Crystal & Symmetry & System & Functional & Average electron effective mass [m_0] & measured \\
\hline
fcc Ar & Fm-3m & at 6 GPa & vdW-DF3-opt2 & 0.45 & Ar (solid, Fm-3m) at ambient pressure: electron mass = 0.5 m_e (from Wannier series of Xe impurity, impurity exciton spectra) \\
Ba4CuAuSb2 & P4/mmm & - & HSE06 & 0.18 & - \\